Simulation summary

Q: What does r2SCAN give for cubic dimagnesium silicate (Mg2SiO4) (space group Fd-3m) ((001) in-plane biaxial strain of -3.6%)?
A: The calculated bandgap energy is 6.4 eV.
Measurements on unstrained Mg2SiO4 (forsterite, Pnma) find an optical gap of 7.5 eV (single crystal, onset of absorption, possibly excitonic, band gap may be higher, optical transmission).

Task: estimate the PBEsol result for orthorhombic Al5As3Se3 (space group Pmm2).
Answer: calculated bandgap energy 1.1 eV

Q: What does mBJ give for rhombohedral SrCdO2 (space group R-3m) (cell parameters taken from SrCaO2)?
A: The calculated bandgap energy is 3.4 eV.

Q: What does r2SCAN0 give for rhombohedral SrHfF6 (space group R-3m)?
A: The calculated bandgap energy is 10.2 eV.